Simulation summary

solid Al(C9H22N3Si)(Me)2 (C9H22N3Si has SMILES [CH2-][Si](C)(C)C1N(C)CN(C)CN1C), molecular crystal, space group P21/c, 4 formula units per primitive cell / rev-vdW-DF2 / d_avg(Al–C): 1.995 Å / d_avg(Al–N): 2.077 Å / shortest H···H contact between neighboring molecules: 2.18 Å / minimum intermolecular C–H distance: 2.84 Å / minimum intermolecular N–H distance: 2.74 Å / minimum intermolecular Al–C distance: 4.10 Å
solid Al2(C2H7N2)2(Me)4 (C2H7N2 has SMILES CN(C)[NH-]), molecular crystal, space group P-1, 1 formula unit per primitive cell, hypothetical packing copied from the Ga analogue / rev-vdW-DF2 / d_avg(Al–C): 1.975 Å / d_avg(Al–N): 1.980 Å / minimum intermolecular C–H distance: 2.88 Å / shortest C···C contact between neighboring molecules: 3.47 Å / shortest H···H contact between neighboring molecules: 2.34 Å
solid Al2(NEt2)2(tBu)2H2, molecular crystal, space group P21/c, 2 formula units per primitive cell, hypothetical packing copied from the Ga analogue / rev-vdW-DF2 / d_avg(Al–C): 2.003 Å / d_avg(Al–N): 1.980 Å / shortest H···H contact between neighboring molecules: 2.25 Å / minimum intermolecular C–H distance: 3.00 Å / shortest C···C contact between neighboring molecules: 3.61 Å / minimum intermolecular Al–C distance: 4.39 Å